Simulation summary

r2SCAN ΔSCF on r2SCAN+rVV10 geometries predicts that a surface Cu atom (bonded to 9 Cu, and to C of the adsorbate; 0.2 Å above the adsorbate-free surface's top heavy atom; one of 2 alike) beside intact adsorbed tricarbonyl(1,3-cyclohexadiene)ruthenium on Cu(111) (clean surface) (coverage 1.14 per nm²) (remark: its lab check passed, but had no case like this; partly dissociated, with a bond stretched by over 18%; at best metastable, as a reacted form is lower) has a Cu 2p3/2 BE (vs. EF, one-point calibration to experiment) of 932.89 eV, a Cu 2p3/2 BE shift from the substrate signal of 0.09 eV, a Cu 2p3/2 CLS in the initial-state approximation, relative to the substrate peak of 0.13 eV and a final-state contribution to the Cu 2p3/2 core-level shift relative to the substrate peak of -0.04 eV.